Simulation summary

Task: estimate the r²SCAN on HSE06 geometries result for a Zn–N defect pair (Zn_Al–N_O) in α-aluminum(III) oxide (R-3c) (charge +1, spin 1/2, about C1 symmetry, nucleus: O with 4 Al at 1.85 to 2.01 Å, 2.59 Å from the atom with the most spin) (remark: this charge is never the stable one; in a test radical the isotropic part was over 25% off the all-electron value).
Answer: isotropic ¹⁷O HFCC -18.0 MHz and anisotropic ¹⁷O hyperfine coupling constant b (A∥ = a + 2b) -8.90 MHz